First-principles data

crystal; case; method; mean bond length from Ge to F [Å]; mean bond length from Ge to water [Å]; number of hydrogen bonds donated to the outer waters; number of hydrogen bonds accepted from the outer waters
[GeF2(H2O)]⁰(aq); trigonal pyramid, spin singlet; B3LYP-D4/C-PCM with 12 explicit outer waters; 1.883; 1.985; 2; 3